{"formula": "amorphous indium gallium zinc oxide with an atomic ratio of In:Ga:Zn = 3:2:1", "case": "O atom (bonded to 1 In, 1 Ga and 2 Zn; 3.22 Å from the defect) at interstitial H (charge -1; as a hydroxyl; nearest metals Ga at 2.5 Å, In at 2.6 Å, Zn at 2.6 Å, Zn at 3.0 Å and In at 3.1 Å)", "xc": "HSE06 on r²SCAN geometries", "remark": "such values missed their lab check; a learned potential made the glass; it may ionize in a larger cell; metals trap two of the electrons, and in HSE06 such forms are almost never as stable as charge +1; includes a lasting rearrangement of the glass", "electric quadrupole coupling constant C_Q of the O-17 nucleus [MHz]": -2.10}
{"formula": "ZnSe", "case": "vacant zinc site adjacent to a vacant zinc site, lowest-energy configuration for each charge state", "xc": "DFT-HSE06", "remark": "not checked against measurements", "ΔE_f (q = -2, E_F = E_VBM) at a hydrostatic volume change ΔV/V_0 = -1.5% [meV]": -93, "ΔE_f (q = -2, E_F = E_VBM) at a hydrostatic volume change ΔV/V_0 = +1.5% [meV]": 61, "formation energy relative to the unstrained crystal at -2% biaxial strain in the (001) plane, most stable orientation, defect charge -2, Fermi energy at the valence band edge [meV]": -376, "formation energy relative to the unstrained crystal at +2% biaxial strain in the (001) plane, most stable orientation, defect charge -2, Fermi energy at the valence band edge [meV]": -208, "change in defect formation energy at -1% strain under uniaxial stress along [110] for charge state -2, most favorable orientation, Fermi level at the VBM [meV]": -178, "change in defect formation energy at +1% strain under uniaxial stress along [110] for charge state -2, most favorable orientation, Fermi level at the VBM [meV]": -56}
{"formula": "wurtzite ZnO with Be on 25% of the cation sites", "case": "(0001) film at 0% biaxial strain, one quasi-random Zn36Be12O48 cell, uniform polarization reversal through the layered hexagonal structure", "xc": "DFT (LDA)", "remark": "not checked against measurements", "ferroelectric switching energy barrier [meV per formula unit]": 257.5, "energy of the switched state relative to the initial state, with the dopant sites unchanged [meV per formula unit]": -2.7, "half of the polarisation reversal 2P_s along the c-axis [μC/cm²]": 95.4}
{"formula": "slab of Si₀.₅Ge₀.₅(100)-(2×1) with one Cl at each end of every surface dimer", "case": "one impact of a neutral 5 eV H atom, normal-incidence trajectory, lateral offset 0.53 Å from Cl (2.0 Å above top) and 1.22 Å from Ge (at top), T = 0 K, evaluated when the force on the projectile is greatest", "xc": "r²SCAN molecular dynamics", "remark": "one trajectory, not a mean", "instantaneous force on the projectile [eV/Å]": 24.2, "r_NN(projectile–Cl) [Å]": 0.98, "projectile depth below the topmost host atom (negative if above) [Å]": -2.82, "projectile kinetic energy E_k [eV]": 1.63}
{"formula": "amorphous Ga-Zn oxide (Ga:Zn = 2:1)", "case": "Ga atom (bonded to 5 O; to 4 O without the defect; 3.55 Å from the defect) at an O vacancy holding two H (charge 0; as two H on metals; the missing O was bonded to 2 Ga and 1 Zn; nearest metals Ga at 2.0 Å, Zn at 2.0 Å, Ga at 2.3 Å, Ga at 3.2 Å and Ga at 3.2 Å)", "xc": "LAK on r²SCAN geometries", "remark": "such values missed their lab check; a learned potential made the glass", "⁷¹Ga quadrupolar coupling constant C_Q [MHz]": -19.8}
{"formula": "MgCp2 on bare Pd(111)", "case": "coverage 0.95 per nm², reacted: split into MgC5H5 (on Pd) and C5H5 (on Pd), 5 Mg-C bonds opened", "xc": "r²SCAN+rVV10", "length of the shortest adsorbate-to-surface Mg-Pd bond [Å]": 2.61, "length of the shortest adsorbate-to-surface C-Pd bond [Å]": 2.09}
{"formula": "gas-phase ligand exchange CoCl₂ + HN(CH₃)₂ → Co(N(CH₃)₂)Cl + HCl", "xc": "ωB97M-V//ωB97X-D3(BJ)", "remark": "this method missed its lab check on transition metals' reaction enthalpies", "ΔH of reaction at 298 K [kJ/mol]": 87.2, "Gibbs free energy change for the reaction at 100 °C and 1 bar [kJ/mol]": 85.0, "Gibbs free energy change for the reaction at 200 °C and 1 bar [kJ/mol]": 84.5, "Gibbs free energy change for the reaction at 300 °C and 1 bar [kJ/mol]": 83.9, "Gibbs free energy change for the reaction at 400 °C and 1 bar [kJ/mol]": 83.2}
{"formula": "MgO", "case": "boron substituting for magnesium adjacent to a vacant oxygen site, charge +2, spin 1/2, about Cs symmetry, nucleus: O with 6 Mg at 2.07 to 2.15 Å, 3.69 Å from the atom with the most spin", "xc": "r²SCAN on HSE06 geometries", "remark": "in a test radical the isotropic part was over 25% off the all-electron value", "isotropic ¹⁷O HFCC [MHz]": -19.3, "A_dip(¹⁷O) (A∥ = A_iso + 2A_dip) [MHz]": -3.20}
{"formula": "Nb_2 cluster on the bare buckled-dimer Ge(100) surface in its p(2×2) cell", "case": "lowest-energy geometry found, no chemical reaction with the support", "xc": "HSE06+D3(BJ)//r²SCAN+rVV10", "remark": "the same calculation in r2SCAN+rVV10 missed its lab check; may include a change of the surface itself; rests on an intact structure that is metastable against reacting with the surface", "−E_form per atom of the adsorbed cluster, relative to isolated adatoms (positive = stable) [eV]": -0.11, "detachment energy of one atom to an isolated adatom [eV]": -0.21, "average energy per atom needed to remove all atoms of the cluster from the surface to vacuum as free atoms [eV]": 5.42}
{"formula": "surface-fluorinated monoclinic HfO₂(-111) (F coverage: 18.3 atoms/nm²)", "case": "reaction Hf(C2H5)* + 3 F* → Hf vacancy + HfF3(C2H5)(g) at a top Hf atom (originally bonded to 6 F; already out on the surface, 6.3 Å from its lattice site), rebuilt surface geometry, in-plane cell area 1.31 nm²", "xc": "r²SCAN+rVV10", "remark": "not checked against measurements; the surface has many rebuilt forms, and lower ones may exist; the surface is metastable, as it has a lower form", "desorption energy of the etching product [eV]": 2.53}
{"formula": "Al₃Ti", "sg": "I4/mmm", "case": "rhenium substituting for aluminum, most stable of the symmetry-inequivalent sites", "xc": "DFT-r2SCAN", "q_Bader(Re) [e]": -3.66, "magnetic moment on the Re atom [μ_B]": 0, "relaxation volume ΔV_rel [Å3]": -1.1, "closest Re-Al contact [Å]": 2.70, "closest Re-Ti contact [Å]": 2.77}
{"formula": "Pd₂Si", "sg": "P-62m", "case": "platinum substituting for palladium, most stable of the symmetry-inequivalent sites", "xc": "DFT-r2SCAN", "q_Bader(Pt) [e]": -1.20, "magnetic moment on the Pt atom [μ_B]": 0, "relaxation volume ΔV_rel [Å3]": 0.8, "closest Pt-Si contact [Å]": 2.39, "closest Pt-Pd contact [Å]": 2.84}
{"formula": "fluorine transfer to the surface (WOF₄* → WOF₃* + F*) on tetragonal WSi₂(112) with Si termination and an initial F adatom density of 14.5 nm⁻²", "case": "simulation cell of 1.24 nm² in the surface plane", "xc": "harmonic transition-state theory on optB88-vdW//rev-vdW-DF2", "remark": "the same calculation in rev-vdW-DF2 missed its lab check on clean surfaces' barriers; the layer has a lower arrangement that the search missed; the surface itself rearranges; the layer rearranges into a higher form than its reference, and a lower one may exist; may include a further rebuilding of the surface; may be too fast, as any rise to the separated fragments isn't counted", "log10 of the reactive sticking coefficient at 300 °C, neglecting site blocking by the layer": -16.6}
{"formula": "reaction ScHCp2* + H* → ScCp2* + H2* on Al/Sc-terminated Al3Sc(111)", "xc": "harmonic transition-state theory on rev-vdW-DF2", "remark": "this method missed its lab check on barriers; an adsorbate's ring lies on the surface, and has nearly left its metal; only an estimate, as no saddle converged", "200 °C forward rate constant per site at unit coverages, log10(k/s⁻¹)": 0.2, "300 °C forward rate constant per site at unit coverages, log10(k/s⁻¹)": 2.4, "400 °C forward rate constant per site at unit coverages, log10(k/s⁻¹)": 4.0}
{"formula": "electron-attachment-induced NiPr₂ loss from gas-phase AsH₂(NiPr₂) giving AsH₂⁻", "xc": "PBE0-D3(BJ)//ωB97X-D3(BJ)", "remark": "not checked against measurements", "thermochemical threshold at 0 K [eV]": 0.92}
{"formula": "Al₃Nb", "sg": "I4/mmm", "case": "indium substituting for niobium", "xc": "DFT-r2SCAN", "remark": "not checked against measurements", "dissolution energy of In with elemental bulk In and Nb as reference states [eV]": 4.38}
{"formula": "amorphous Ga-Zn-O with Ga:Zn = 1:2", "case": "Zn atom (with a share of the trapped electrons; neighbours O at 1.98, 2.10 and 2.16 Å; nearest metal Zn at 2.37 Å; 3.68 Å from the defect) at interstitial H (charge -1; as a hydroxyl; nearest metals Ga at 2.3 Å, Zn at 2.4 Å, Ga at 2.6 Å, Ga at 2.7 Å and Zn at 2.8 Å)", "xc": "DFT-r2SCAN", "remark": "not checked against measurements; a learned potential made the glass; it may ionize in a larger cell; metals trap two of the electrons, and in HSE06 such forms are almost never as stable as charge +1; without the cell's charged background, about 0.2 eV higher per unit of positive charge; with the core hole its sign may differ", "initial-state chemical shift of the Zn 1s binding energy from its mean in the defect-free film [eV]": 0.16, "change in the atom's initial-state Zn 1s binding energy on introducing the defect [eV]": -0.27}
{"formula": "amorphous In-Ga-O with In:Ga = 1:2", "case": "O atom (bonded to 1 In and 2 Ga; 3.35 Å from the defect) at interstitial H (charge +1; as a hydroxyl; nearest metals Ga at 2.4 Å, In at 2.8 Å, Ga at 2.8 Å, In at 3.0 Å and Ga at 3.1 Å)", "xc": "HSE06 on r²SCAN geometries", "remark": "such values missed their lab check; a learned potential made the glass", "electric quadrupole coupling constant C_Q of the O-17 nucleus [MHz]": 5.40}
{"formula": "V/Pt(111) (single adatom)", "xc": "r²SCAN+rVV10", "remark": "this method missed its lab check on barriers; functionals disagree on its spin", "surface migration energy by the hopping mechanism, easiest direction [eV]": 0.212}
{"formula": "ZnO", "case": "copper substituting for zinc adjacent to a vacant zinc site, net spin moment: 2 μB for charge -1, 1 μB for charge -2, metastable defect configuration for charge -1", "xc": "DFT-HSE06", "(-1/-2) CTL above the VBM [eV]": 1.13, "(-1/-2) CTL below the CBM [eV]": 1.42}
{"formula": "C", "sg": "Fd-3m", "case": "Ni on C's site, charge -1, spin 3/2, about Td symmetry, nucleus: C with 3 C at 1.50 Å and 1 Ni at 1.77 Å, 1.77 Å from the atom with the most spin, mean of 4 alike", "xc": "r²SCAN on HSE06 geometries", "Voronoi spin population of the atom [electrons]": 0.257}
{"formula": "an As vacancy near the interface of HfO2 on In-terminated InAs(001)", "case": "5.0 Å into the InAs from interface 1, the upper cation-terminated (001) face of InAs against HfO2, at a site bonded to 4 In", "xc": "DFT-HSE06", "remark": "one site in one model", "net spin moment of the cell at charge -1 [μ_B]": 0.00, "nearest In–In spacing across the vacancy for q = -1 [Å]": 3.07}
{"formula": "Fe(110) with an adatom", "case": "reaction Fe* + Hhfac(g) → Fe(hfac)* + 0.5 H2(g) at the added Fe atom (originally bonded to 4 Fe), lateral cell area of 1.44 nm²", "xc": "r²SCAN+rVV10", "remark": "not checked against measurements", "ΔE of ligand uptake [eV]": -3.06}
{"formula": "bare Rh(111) slab", "case": "C atom (in CH3; bonded to 3 H, and to 2 Rh of the surface) of the adsorbed product of the step AlMe3 → AlMe2* + Me*, surface coverage 1.01 nm⁻²", "xc": "RPBE ΔSCF on r²SCAN+rVV10 geometries", "remark": "its lab check passed, but had no case like this; the product may have lower forms", "binding energy of the C 1s photoemission line (zero at the Fermi level, calibrated using one measured line) [eV]": 283.91}